First-principles data

We ran HISS on a freestanding sheet of GeSiS3 (#14) (thickness of 2 layers) and found that its conduction band minimum below the vacuum level is 3.28 eV.
When a freestanding sheet of CoSbS3 (#12) (thickness of 2 layers) is calculated with LDA, the conduction band minimum below the vacuum level is 5.16 eV.
We ran PBEsol on the (010) surface of Hg3STe2 (Cmc21) (3.8 Å film) and found that its conduction band minimum below the vacuum level is 4.16 eV.
When a freestanding sheet of ordered GeS0.5Se0.5 (#26) (thickness of 3 layers) is calculated with HSE06@PBE (remark: doubtful), the conduction band minimum below the vacuum level is 3.50 eV.
When a sheet of CoC4N2H4Cl2 (Cmmm) (2 layers) is calculated with r2SCAN+rVV10, the conduction band minimum below the vacuum level is 4.41 eV.
We ran r2SCAN+D3(BJ)+SOC on the (0001) surface of hexagonal LaH3O3 (P63/m) (3.8 Å film) and found that its conduction band minimum below the vacuum level is 1.09 eV.
We ran r2SCAN+rVV10 on a (100)-oriented perovskite NaCoF3 surface (film thickness 8.4 Å) (remark: not the ground state) and found that its conduction band minimum below the vacuum level is 3.79 eV.
We ran HISS on a (010)-oriented ordered In0.5Al0.5Se surface (#9) (film thickness 13.0 Å) and found that its conduction band minimum below the vacuum level is 3.66 eV.
When a neutral sulfur vacancy (site 9 of 9) in a sheet of HfSn4S9Se (calculated in a cell of 30 atoms) is calculated with N12-SX (remark: doubtful), the conduction band minimum below the vacuum level is 4.88 eV.
When a (110)-oriented CaPtAs surface (#26) (film thickness 3.9 Å) is calculated with HSE06, the conduction band minimum below the vacuum level is 2.07 eV.
We ran sX-LDA on a (10-10)-oriented Rb2KRhCl6 surface (#164) (film thickness 12.1 Å) and found that its conduction band minimum below the vacuum level is 3.05 eV.
When a (001)-oriented Ba5Bi2O2 surface (#12) (film thickness 15.5 Å) is calculated with PBEsol, the conduction band minimum below the vacuum level is 1.93 eV.